Ba2SrIn [I-4] by PET-OMat-S (machine-learned potential) -> elastic stiffness c44 5.33 GPa, polycrystalline Poisson's ratio ν (Hill average) 0.351
MnRb2F5 [P4/mmm, #123] by CHGNet 0.3.0 (machine-learned potential) (remark: not the ground state) -> elastic stiffness c44 8.47 GPa, polycrystalline Poisson's ratio ν (Hill average) 0.329, isotropic aggregate VP 3.274 km s⁻¹, polycrystalline shear wave velocity 1.653 km s⁻¹, Debye temperature (elastic) 203.1 K
Fe6Ga [R-3m] by MACE-MPA-0 (machine-learned potential) -> elastic stiffness c44 68.01 GPa, polycrystalline Poisson's ratio ν (Hill average) 0.312, isotropic aggregate VP 5.954 km s⁻¹, polycrystalline shear wave velocity 3.111 km s⁻¹, Debye temperature (elastic) 451.1 K
BiSr2F2 [I4/mmm, #139] by PET-MAD-S 1.6 (machine-learned potential) -> elastic stiffness c44 26.54 GPa, polycrystalline Poisson's ratio ν (Hill average) 0.296, isotropic aggregate VP 3.552 km s⁻¹, polycrystalline shear wave velocity 1.912 km s⁻¹, Debye temperature (elastic) 221.5 K
Ir2Fe2O7 [Fd-3m, #227] by DFT-r2SCAN (remark: not the ground state) -> elastic stiffness c44 59.35 GPa, largest atomic spin magnetic moment 4.003 Bohr magnetons, polycrystalline Poisson's ratio ν (Hill average) 0.332, isotropic aggregate VP 6.053 km s⁻¹, polycrystalline shear wave velocity 3.038 km s⁻¹, Debye temperature (elastic) 464.6 K
Al6Ga2Fe [P-62m, #189] by SevenNet-l3i5 (machine-learned potential) -> elastic stiffness c44 10.63 GPa, polycrystalline Poisson's ratio ν (Hill average) 0.423, isotropic aggregate VP 4.566 km s⁻¹, polycrystalline shear wave velocity 1.667 km s⁻¹, Debye temperature (elastic) 225.1 K
wurtzite cadmium telluride [P6_3mc, #186] by Stillinger-Weber (force field) -> elastic stiffness c44 18.21 GPa, polycrystalline Poisson's ratio ν (Hill average) 0.298, isotropic aggregate VP 3.436 km s⁻¹, polycrystalline shear wave velocity 1.844 km s⁻¹, Debye temperature (elastic) 189.3 K [expt.: CdTe (F-43m): Poisson's ratio = 0.4; CdTe (cubic, F-43m): Debye temperature = 162 K (300 K); CdTe (zincblende, F-43m): longitudinal speed of sound = 3.4 km/s (300 K), transverse speed of sound = 1.7 km/s (300 K)]
GaPtGe [F-43m, #216] by DFT-PBEsol -> elastic stiffness c44 29.86 GPa, polycrystalline Poisson's ratio ν (Hill average) 0.409, isotropic aggregate VP 3.940 km s⁻¹, polycrystalline shear wave velocity 1.543 km s⁻¹, Debye temperature (elastic) 200.2 K
AgCu3Ge4P4S4 [R3m, #160] by PET-MAD-S 1.6 (machine-learned potential) -> elastic stiffness c44 31.73 GPa, maximum phonon frequency at Γ (simulation cell) 398.4 1/cm, formation energy referenced to the R3m phases of CuGePS and AgGePS 13.81 meV/atom, polycrystalline Poisson's ratio ν (Hill average) 0.310, isotropic aggregate VP 5.127 km s⁻¹, polycrystalline shear wave velocity 2.688 km s⁻¹
VGeO4 [I4_1md, #109] by MACE-MPA-0 (machine-learned potential) -> elastic stiffness c44 101.1 GPa, maximum phonon frequency at Γ (simulation cell) 745.4 1/cm, polycrystalline Poisson's ratio ν (Hill average) 0.286, isotropic aggregate VP 8.050 km s⁻¹, polycrystalline shear wave velocity 4.407 km s⁻¹, Debye temperature (elastic) 676.7 K
AlGaAu2Ba [P4/nmm, #129] by MACE-MPA-0 (machine-learned potential) -> elastic stiffness c44 16.10 GPa, polycrystalline Poisson's ratio ν (Hill average) 0.349, isotropic aggregate VP 3.072 km s⁻¹, polycrystalline shear wave velocity 1.478 km s⁻¹, Debye temperature (elastic) 172.6 K
ordered Mg0.5Zn0.5Sc [Fm-3m, #225] by DFT-PBEsol -> elastic stiffness c44 62.90 GPa, polycrystalline Poisson's ratio ν (Hill average) 0.254, isotropic aggregate VP 5.553 km s⁻¹, polycrystalline shear wave velocity 3.188 km s⁻¹, Debye temperature (elastic) 388.5 K